* WMoAl2 (Cmmm): PBEsol+DMFT largest lasting moment of a d shell in the paramagnet 0.120 μB, largest instantaneous moment of a d shell 1.720 μB, mass enhancement of the quasiparticles 1.063